DFT results

According to r2SCAN+D3(BJ)-ATM, La2YLuO6 [P2_1/c] has a CBM effective mass of 2.23 m_e.

At the DFT (PBEsol) level, rhombohedral Al4C3 [R-3m] (+2.4% [11-20] uniaxial strain) shows a calculated lowest direct bandgap of 1.865 eV.

According to DFT (r2SCAN), CaRh3SiGe [P-6m2] has an orientationally averaged unscreened plasma frequency of 5.138 eV, an unscreened plasma energy in the basal plane of 3.018 eV, a Drude plasma energy ħω_p along the c axis of 7.809 eV, a ρ × λ (directional average) of 14.13 10⁻¹⁶ Ω m², a basal-plane ρλ of 32.43 10⁻¹⁶ Ω m² and a ρ0λ along c of 6.635 10⁻¹⁶ Ω m².

At the hybrid DFT (HSE06) level, ordered CdI1.5Cl1.5 [C2] ((001) biaxial strain, ε∥ = +3%, ε⊥ = 0) shows a calculated lowest direct bandgap of 3.579 eV.

At the DFT (r2SCAN) level, In2MnCdF6 [Fm-3m] (with the lattice vectors of In2MnZnF6) shows a highest spin magnetic moment among all atomic sites of 4.303 μB.

At the G0W0+BSE level, KCdPO4 [I-4] shows a ground-state direct-exciton binding energy of 1.329 eV, a photon energy of the first optically allowed exciton resonance of 5.327 eV and a n(589 nm) with excitonic effects of 1.558.

At the DFT (PBEsol) level, Mg2BeCdS4 [R3m] (remark: doubtful) shows a κL,c(300 K) of 2.281 W/mK.

At the HSE06+D3(BJ) level, Hf2TiS4Se2 [Cm] shows a calculated band gap Eg of 0.91 eV.